DFT results

With r²SCAN+rVV10, we obtain for a 4-atom Mg cluster on β-Si3N4(10-10) with 4.5 NH2 and 4.5 NH per nm² (unreacted with the surface) (remark: this method missed its lab check; may include a change of the surface itself; the flat form isn't level) an energy of the heaped or upright form less the flat-lying form of -0.18 eV.